DFT results

SrMg3Sn2 (C2/m) | r²SCAN | formation energy per atom: -0.4 eV/atom
Tl2CePuS4 (P2/m) | r2SCAN+rVV10 | formation energy per atom: -1.6 eV/atom
CsAsS (C2/m) | r2SCAN+rVV10 | formation energy per atom: -0.9 eV/atom
ScCo6Al5 (Cmmm) | r²SCAN | formation energy per atom: -0.5 eV/atom
FeSeS (Pmn21) | r²SCAN | formation energy per atom: -0.4 eV/atom
HfZrNi2Sn2 (Pm) | r²SCAN | formation energy per atom: -0.7 eV/atom
ZrNiSi2 (Immm) | r²SCAN | formation energy per atom: -0.7 eV/atom
MgIr2Sn2 (Pmmn) | r²SCAN | formation energy per atom: -0.4 eV/atom
Y2NiCu3Ge4 (P-4m2) | r²SCAN | formation energy per atom: -0.5 eV/atom
RbMnUTe5 (Pmma) | r2SCAN+rVV10 | formation energy per atom: -0.8 eV/atom
Hg3TaSe2F6 (C2/m) | r2SCAN+rVV10 | formation energy per atom: -2.1 eV/atom
ScMn2Pd5 (I4/mmm) | r²SCAN | formation energy per atom: -0.7 eV/atom
Ba4Au2O (P21/m) | r²SCAN | formation energy per atom: -1.2 eV/atom
Zr4ZnAlC2 (P-6m2) | r²SCAN | formation energy per atom: -0.7 eV/atom
Na2AgUCl8 (P2/m) | r2SCAN+U | formation energy per atom: -1.7 eV/atom
NaAg2ICl6 (P1) | r2SCAN+rVV10 | formation energy per atom: -0.8 eV/atom
Sc2CoP (P2_1/m) | r²SCAN | formation energy per atom: -0.9 eV/atom
FrCuAlF6 (Imma) | r²SCAN | formation energy per atom: -3.1 eV/atom
Ni3CrSe4 (P-43m) | r²SCAN | formation energy per atom: -0.4 eV/atom
Rb5O2I (Cmcm) | r2SCAN+rVV10 | formation energy per atom: -1.2 eV/atom
Hf6NbZn5 (Immm) | r²SCAN | formation energy per atom: -0.2 eV/atom
SrCuSi2 (P21/m) | r²SCAN | formation energy per atom: -0.4 eV/atom
Ca4AgAl3 (Pmm2) | r²SCAN | formation energy per atom: -0.2 eV/atom
ordered Rb0.875Na0.125Ge (Pa-3) | r²SCAN | formation energy per atom: -0.3 eV/atom
Cd2Fe(PO4)2 (P-1) | r2SCAN+U | formation energy per atom: -2.1 eV/atom
V(OH)3 (P-1) | r2SCAN+U | formation energy per atom: -1.6 eV/atom
MgRhAg (P3m1) | r²SCAN | formation energy per atom: -0.2 eV/atom
Rh2FeGe (I4/mmm) | r²SCAN | formation energy per atom: -0.4 eV/atom
ScPd5Sn (P4/mmm) | r²SCAN | formation energy per atom: -0.7 eV/atom
Rb3Er(PO4)2 (P-3m1) | r²SCAN | formation energy per atom: -2.8 eV/atom
PdCuAg2 (F-43m) | r²SCAN | formation energy per atom: 0.0 eV/atom
RbK2SbBr8 (P-1) | r2SCAN+rVV10 | formation energy per atom: -1.2 eV/atom